Computed values

Be2TeSe in I-42d
functional: G0W0 from r2SCAN, before the exciton
calculated fundamental gap from G0W0 without electron–hole interaction: 3.48 eV

FeCoP in Pnma, (210) surface
functional: the study of adsorption in BEEF-vdW (on RPBE's structures)
BEEF-vdW ensemble spread of the O* binding energy: 0.28 eV

ZrNi<sub>3</sub>Si<sub>2</sub> in C2/m
functional: a learned potential, on slabs that it relaxed and DFT didn't
⟨γ⟩_Wulff (MLIP-relaxed slabs, not DFT-relaxed): 2.40 J m-2
area fraction of the dominant facet family in the Wulff shape (MLIP-relaxed slabs, no DFT relaxation): 27.9 %
Wulff shape flatness (MLIP-relaxed slabs, no DFT relaxation): 1.04
equilibrium morphology elongation (slabs optimised with an ML potential, not with DFT): 1
Wulff shape sphericity (MLIP-relaxed slabs, no DFT relaxation): 0.96

M'-type YTaO<sub>4</sub>, Zr on the Ta site (Zr<sub>Ta</sub>)
functional: r2SCAN, against HSE06's band edges
donor energy level below the bottom of the conduction band: 4.73 eV
acceptor level position above E<sub>v</sub>: 1.12 eV
trap depth of the deepest defect level, relative to the nearest band edge: 1.12 eV

Cd5Te4Se in Imm2, (110) surface
functional: r2SCAN+rVV10
surface energy γ: 0.51 J m-2

Ag<sub>16</sub>Ga<sub>15</sub>AlSe<sub>24</sub>S<sub>8</sub> in P1
functional: HSE06
heat of formation: -0.61 eV/atom

HfW<sub>31</sub> in Fm-3m
functional: r2SCAN
bulk modulus: 313 GPa

SrCaYRuO<sub>6</sub> in P2<sub>1</sub>
functional: r2SCAN
modulus of rigidity: 73 GPa
elastic modulus: 188 GPa

LaPdPb in P-62m
functional: r2SCAN
mass density: 10.00 g/cm^3
E<sub>compound</sub> − E<sub>competing</sub> phases: -59 meV/atom
cohesive energy: 4.48 eV/atom
DOS at E<sub>F</sub>: 0.31 per eV per atom

La2GaN3 in C2/c
functional: r2SCAN+rVV10
DOS effective mass of electrons m<sub>de</sub>: 1.85 m0
valence-band DOS effective mass: 1.85 m0
minimum CB to CB+1 separation ΔE<sub>min</sub> around the CBM: 0.00 eV
lightest principal electron mass: 1.08 m0
electron effective mass in the heaviest direction: 2.58 m0
splitting between the spin-up and spin-down conduction band minima: 0.00 eV

HgGa<sub>2</sub>Se<sub>2</sub> in R-3m
functional: rev-vdW-DF2
net magnetic moment μ: 0.00 μB per atom

famatinite Cu<sub>3</sub>SbS<sub>4</sub> in I-42m
functional: r2SCAN+rVV10
bulk modulus: 81 GPa